When SrZrO<sub>3</sub> in Pnma, #62 is calculated with HSEsol, the lattice constant a is 5.785 Å, the lattice constant b is 8.127 Å and the lattice constant c is 5.734 Å. As measured, it has a = 4.1 Å (perovskite, on the paper's own axes).
When kamiokite (Fe<sub>2</sub>Mo<sub>3</sub>O<sub>8</sub>) is calculated with PBE, the lattice constant a is 5.812 Å and the lattice constant c is 9.955 Å. Measurements on it find a = 5.782, c = 10.053 Å (kamiokite).